RPBE predicts that Heusler MnRh2Ge (space group Fm-3m, #225) has a DOS near EF (about ±0.2 eV) of 0.490 states/eV per atom, a ⟨vF⟩ of 3.949 10⁵ m/s, a DOS spin polarization near EF of 13.05 % and a maximum local spin moment of 3.678 Bohr magnetons.

PBEsol predicts that CsMn2P2 (space group I4/mmm) (no spin) has a calculated energy band gap of 0.00 eV.

PBEsol gives Sn2Zn3SSe4 (space group Cm, #8) a cell volume per atom of 21.4 Å^3/atom.

HSE03 gives Ge2Sb2Se5 (space group Cm, #8) (remark: doubtful: the gap is so narrow that the bands may be crossed or inverted) a calculated Eg (direct) of 0.341 eV.

r²SCAN gives ordered In0.5Al0.5P0.5As0.5 (space group Pm, #6) (remark: doubtful) an effective mass of electrons of 0.13 m0.

PBE predicts that ZrSiC2 (space group P63mc) has a calculated Eg (direct) of 0.701 eV.

PBEsol gives ilmenite-type lithium metaarsenate (-1.6% (0001) biaxial strain) a min. optical phonon freq. at Γ (imag. as negative) of 202.6 cm⁻¹, an average high-frequency dielectric constant of 3.562, a static refractive index n(0) averaged over directions of 1.887 and a Δn (ne − no) of -0.205.

PBEsol gives a 2D sheet of ScSbSeTe2 an ionization energy of 5.09 eV.

PBEsol predicts that Li8ZrO6 (space group R-3, #148) (remark: doubtful) has an effective mass of electrons of 1.81 m0.

PET-OMAD-S+D3(BJ) (machine-learned potential) gives BaZn2As2 (space group Pnma, #62) ([100] axis strained uniaxially by +3%) a strain energy of 3.004 meV/atom and a uniaxial stress (tension positive) of 1.598 GPa.

PBE predicts that Y2Ni3PCl (space group R3m, #160) ([0001] axis strained uniaxially by -2%) has a DOS near EF (about ±0.2 eV) of 0.513 states/eV per atom, a strain energy of 0.784 meV/atom and a uniaxial stress (tension positive) of -0.654 GPa.

PBE gives Sn3ZnO4 (space group Cm, #8) (remark: doubtful: it includes the strain energy of another functional's geometry) an E_f of -1.10 eV per atom.